According to HSE06, Va_In⁰ (site 5 of 6) in monoclinic In2 P1 Sb1 (Pm) (24-atom simulation cell) has a calculated gap between filled and empty levels of 0.000 eV.